Calculated properties

According to r2SCAN+rVV10, O(ads) on bare Cu₂O(111), atomic adsorption (coverage 0.81 per nm²) (remark: the gap nearly closes, so it's sensitive to the cell and method; the surface is metastable, as it has a lower form; a bond of the surface opens) has a shortest bond from adsorbate O to surface Cu of 1.79 Å.
According to r2SCAN+rVV10//rev-vdW-DF2, CH₃CHOH(ads) on Ru(0001) with an initial EtCp coverage of 1.9 per nm² (1.59 nm² cell) (remark: the same calculation in rev-vdW-DF2 missed its lab check on clean surfaces; the clean surface's cell may differ in width) has a change in adsorption energy from the clean surface (positive if weaker) of 0.23 eV.